DFT results

According to DFT-LDA, Sc substituting for Sn in 4H-SnS2 (P63mc) (1 in 8) (remark: doubtful: it includes the strain energy of another functional's geometry) has an energy of substitution of -2.36 eV.
According to PET-OMat-S (machine-learned potential), Ag substituting for Pd in La2CoPdC (P4/mmm) (1 in 6) has an energy of substitution of 0.86 eV.
According to GGA-PBEsol, the Bi_Se defect in Ni3Se4O10Cl2 (C2/m) (1 in 8) (remark: not the ground state) has an energy of substitution of -0.26 eV.
According to r2SCAN meta-GGA, the Y_Sr defect in SrPd4Si (Pmma) (1 in 4) has an energy of substitution of -0.91 eV.
At the HSE06 hybrid DFT level, the Ag_Pd defect (12-fold site) in La3Pd5Si (C2/m) (1 in 20) shows an energy of substitution of 1.23 eV.
At the r²SCAN+D3(BJ)-ATM level, the Rh_Ga defect in wurtzite GaAs (1 in 24) shows an energy of substitution of 1.89 eV.
At the HSE06 hybrid DFT level, Cl substituting for B in AlB2-type TiB2 (P6/mmm) (1 in 16) (remark: doubtful: it includes the strain energy of another functional's geometry) shows an energy of substitution of 9.65 eV.
According to HSE06 hybrid DFT, the Au_Si defect in xifengite (Fe5Si3) (1 in 12) has an energy of substitution of 1.22 eV.
At the GGA-PBEsol level, the Te_I defect (site 2 of 2) in Cs4AgI3 (Cmmm) (1 in 12) shows an energy of substitution of 2.63 eV.
According to DFT-LDA, the Zn_Pt defect in Mg6Rh2Pt (P-3m1) (1 in 4) (remark: doubtful: it includes the strain energy of another functional's geometry) has an energy of substitution of 1.94 eV.
According to r²SCAN+SOC, Se substituting for S (next to 3 Cu and 1 Ge) in Cu2GeS3 (Imm2) (1 in 15) (remark: doubtful: it includes the strain energy of another functional's geometry) has an energy of substitution of 0.37 eV.
According to GGA-PBEsol, the Pb_Sn defect (site 1 of 3) in ordered Sn0.3Ge0.6Si0.1 (Cm) (1 in 9) has an energy of substitution of 0.63 eV.
At the HSE06 hybrid DFT level, the Pt_Ni defect (6-fold site) in BaCaNi4Ge2 (P-6m2) (1 in 16) shows an energy of substitution of -0.89 eV.
At the r²SCAN+rVV10 level, the Pd_Rh defect in Mg5RhAg (P4/mmm) (1 in 4) shows an energy of substitution of -0.28 eV.
At the r2SCAN meta-GGA level, Al substituting for B in Ba4B2N4O (Cmce) (1 in 8) shows an energy of substitution of 3.50 eV.
According to GGA-PBEsol, Ga substituting for Si in MgCu2SiS4 (I-42m) (1 in 4) has an energy of substitution of 0.45 eV.